DFT results

Pd7Zn intermetallic [Fm-3m], using the Au7Zn cell parameters
functional: r2SCAN
λ_e-ph: 0.504
mean free path of electrons at room temperature: 4.190 nm

LiMgCuSn [F-43m], on the lattice of LiMgPtSn
functional: r2SCAN
λ_e-ph: 0.230
mean free path of electrons at room temperature: 19.46 nm

La2Al3Sn intermetallic [Pmm2]
functional: PBEsol
λ_e-ph: 0.375
mean free path of electrons at room temperature: 5.761 nm

VW3 intermetallic [Immm]
functional: r2SCAN
λ_e-ph: 0.174
mean free path of electrons at room temperature: 24.23 nm

V5Zn intermetallic [Cmmm]
functional: r2SCAN
λ_e-ph: 0.748
mean free path of electrons at room temperature: 2.082 nm

titanium telluride Ti3Te [Pm-3n]
functional: PBEsol
remark: doubtful
λ_e-ph: 1.422
mean free path of electrons at room temperature: 1.035 nm

Ta2CSi [Pmn21]
functional: r2SCAN
λ_e-ph: 0.416
mean free path of electrons at room temperature: 5.713 nm

niobium vanadium boride NbVB4 [Pmmm], 1/1 SL
functional: r2SCAN
λ_e-ph: 0.813
mean free path of electrons at room temperature: 5.334 nm